Calculated properties

Compound & Symmetry & Case & Theory & Result \\
\hline
orthorhombic strontium thioaluminate & Cccm & hole carriers & HSE06+SOC & thermoelectric power (TEP) at 900 K with doping of 1e+18 per cubic centimetre 761 uV/K; thermoelectric power (TEP) at 900 K with doping of 1e+19 per cubic centimetre 562 uV/K; thermoelectric power (TEP) at 900 K with doping of 1e+20 per cubic centimetre 364 uV/K; thermoelectric power (TEP) at 900 K with doping of 1e+21 per cubic centimetre 171 uV/K \\
rhombohedral PdGeF₆ & R-3 & - & r²SCAN & isochoric specific heat capacity (298 K) 0.551 kJ/(kg K) \\
monoclinic K₂BeI₄ & P2₁/m & - & r²SCAN+rVV10 & distance to the convex hull 0.0 meV per atom; crystal binding energy relative to isolated atoms 2.91 eV atom⁻¹; ρ 3.74 g/cm3; formation energy per atom including spin-orbit coupling -1.243 eV atom⁻¹ \\
monoclinic Zn₂Si₂AsP₃ & C2 & hole carriers & r²SCAN+SOC & thermoelectric power (TEP) at 300 K with doping of 1e+18 per cubic centimetre 432 uV/K; thermoelectric power (TEP) at 300 K with doping of 1e+19 per cubic centimetre 253 uV/K; thermoelectric power (TEP) at 300 K with doping of 1e+20 per cubic centimetre 131 uV/K; thermoelectric power (TEP) at 300 K with doping of 1e+21 per cubic centimetre 53 uV/K \\
rhombohedral AuGaO₂ & R-3m & at 600 K & r²SCAN & κ_ph ∥ a 8.7 W/(m K); κ_L along b 8.7 W/(m K); lattice thermal conductivity along the c axis 12 W/(m K) \\
monoclinic SnTeSe & C2/m & at 600 K & r²SCAN+rVV10 & median heat-carrier speed in the most thermally conductive direction 1.7 km/s; κ-weighted median phonon lifetime for transport along the most conductive direction 3.9 ps \\
hexagonal lanthanum heptatantalate & P-6c2 & - & r²SCAN & vibrational Helmholtz free energy at 50 K 69 meV per atom; vibrational Helmholtz free energy at 100 K 68 meV per atom; vibrational Helmholtz free energy at 200 K 58 meV per atom; vibrational Helmholtz free energy at 298 K 41 meV per atom; vibrational Helmholtz free energy at 600 K -45 meV per atom; vibrational Helmholtz free energy at 1000 K -215 meV per atom \\
ZrP2Se6 & R3 & electrons & r²SCAN+SOC & thermoelectric power (TEP) at 300 K with doping of 1e+18 per cubic centimetre -659 uV/K; thermoelectric power (TEP) at 300 K with doping of 1e+19 per cubic centimetre -462 uV/K; thermoelectric power (TEP) at 300 K with doping of 1e+20 per cubic centimetre -269 uV/K; thermoelectric power (TEP) at 300 K with doping of 1e+21 per cubic centimetre -101 uV/K \\